We ran r2SCAN+rVV10 on a surface Mo atom (bonded to 10 Mo, and to 2 Cl and W of the adsorbate; 0.2 Å above the adsorbate-free surface's top heavy atom) beside reacted WCl6 (split into Cl2W (on Mo) and 4 × Cl (on Mo)) on adsorbate-free Mo (110) facet (adsorbed at an areal density of 0.89/nm²) (remark: other products may be lower) and found that its shortest Mo-Mo bond distance is 2.71 angstrom, its longest Mo–Mo bond is 3.24 angstrom, its distance from surface Mo to the bonded Cl atom of the adsorbate is 2.62 angstrom and its distance from surface Mo to the bonded W atom of the adsorbate is 3.06 angstrom.